{"formula": "As monovacancy near the interface of HfO2-capped, In-terminated InAs(001)", "case": "8.1 Å from interface 1 toward the InAs bulk, top cation-terminated (001) InAs/HfO2 boundary, bonds to 4 In", "xc": "DFT-HSE06", "remark": "one site in one model; one charge is only metastable; this method missed its lab check; includes rebonding", "vertical trap level above EV of InAs, charge state +2 → +1 [eV]": 0.54, "E_rel (q: +2 → +1, after the vertical transition) [eV]": 0.76, "ΔQ between the relaxed geometries of charge states +2 and +1 [amu^½ Å]": 12.9}